Crystal & Symmetry & Case & Method & Remark & Electron work function [eV] & observed \\
\hline
(100)-oriented monoclinic Hf$_{3}$Zr$_{2}$Ti$_{2}$N$_{7}$ surface & C2/m & 9.8 Å film & r²SCAN+SOC & - & 2.70 & - \\
(101)-oriented tetragonal Nb$_{4}$GaSb$_{2}$ surface & I4/mcm & 6.7 Å film & DFT (PBEsol) & - & 4.18 & - \\
Te & Pm-3m & (311) surface, 9.5 Å film & DFT (PBEsol) & - & 4.78 & Te (A8, P3121): work function 4.76 eV (photoelectric) \\
(110)-oriented cubic Ca$_{2}$AgIn surface & Fm-3m & 7.9 Å film & v2-sregTM & - & 3.39 & - \\
MgLa2Co2 & Immm & (010) surface, 8.6 Å film & AM05 & - & 2.59 & - \\
(110)-oriented fluorite protactinium dioxide surface & - & 3.8 Å film & DFT (PBEsol) & - & 2.32 & - \\
(010)-oriented monoclinic Ba$_{3}$TcO$_{6}$ surface & C2/m & 9.0 Å film & DFT (PBEsol) & - & 3.02 & - \\
TiBi2 & I4/mcm & (101) surface, 4.5 Å film & optB86b-vdW & - & 4.30 & - \\
(110)-oriented tetragonal SrCaAg$_{2}$ surface & P4/mmm & 8.0 Å film & HSE06 hybrid DFT & - & 2.70 & - \\
(10-11)-oriented rhombohedral Nb$_{4}$Rh surface & R-3m & 11.4 Å film & rev-vdW-DF2 & - & 3.89 & - \\
KAu3Sn3 & Pmmn & (010) surface, 11.5 Å film & DFT (PBEsol) & - & 4.09 & - \\
HfPdSi2 & Pmc21 & (010) surface, 7.0 Å film & DFT-LDA & - & 3.14 & - \\
(11-20)-oriented trigonal Ti$_{2}$Ni$_{3}$Cu surface & P-3m1 & 4.1 Å film & DFT (PBEsol) & - & 4.33 & - \\
(10-10)-oriented hexagonal Mg$_{2}$Tl surface & P-62m & 7.0 Å film & rVV10+SOC & - & 3.99 & - \\
Fe$_{2}$Co$_{3}$Ni$_{2}$ & - & (100)-cut slab, about 8 Å thick (on the ordered crystal's own axes) & HSEsol & - & 3.93 & - \\
(11-20)-oriented rhombohedral MgSc$_{2}$Au$_{4}$In surface & R-3m & 4.7 Å film & HSE06 hybrid DFT & - & 4.11 & - \\
(11-20)-oriented L11-ordered AuCu surface & - & 12.7 Å film & HSE06 hybrid DFT & - & 4.56 & - \\
Ga$_{2}$PSb & - & (010)-cut slab, about 7 Å thick ({11-20} on the underlying hexagonal axes) & MGGAC & - & 4.76 & - \\
(100)-oriented tetragonal TaNbIn surface & I4mm & 5.2 Å film & r²SCAN+rVV10+SOC & - & 3.55 & - \\
(110)-oriented tetragonal LaSc$_{5}$Zn$_{4}$ surface & P4/mmm & 4.7 Å film & DFT (PBEsol) & - & 3.54 & - \\
(001)-oriented monoclinic K$_{2}$IrO$_{4}$ surface & C2/m & 5.8 Å film & BEEF-vdW & - & 3.27 & - \\
(010)-oriented orthorhombic CrIr$_{5}$ surface & Cmmm & 22.7 Å film & mBEEF & doubtful & 5.48 & - \\
(100)-oriented orthorhombic Ca$_{2}$MgNi$_{2}$ surface & Immm & 12.4 Å film & WC & - & 2.47 & - \\
BaGa3Al & I4mm & (100) surface, 11.4 Å film & DFT (PBEsol) & - & 3.58 & - \\